Simulation summary

Crystal  Symmetry  Case  Functional  Remark  e²Qq/h of ¹¹⁵In [MHz]  EFG asymmetry parameter η  Integrated spin magnetization in the atom's Voronoi volume [electrons]  Site-projected net spin of s character (PAW sphere) [electrons]  Integrated p spin density inside the atomic PAW sphere [electrons]
bixbyite In₂O₃  Ia-3, cubic  Ti-Mg pair (TiIn–MgIn), charge +1, spin 1/2, on the In site with 6 O at a mean 2.18 Å and the In site with 6 O at a mean 2.19 Å, about C1 symmetry, nucleus: In with 6 O at 2.15 to 2.32 Å, 3.65 Å from the atom with the most spin  HSE06  a lower, rearranged state exists  179  0.48  -0.002  -0.001  -0.002